Simulation summary

monoclinic Al<sub>3</sub>Ga<sub>2</sub>InN<sub>6</sub> (Cm), Zn<sub>In</sub> defect, site fraction 1/4 / HSE03 / total spin magnetic moment of the cell: 1 Bohr magnetons / largest local spin magnetic moment μ<sub>spin</sub>: 0.277 Bohr magnetons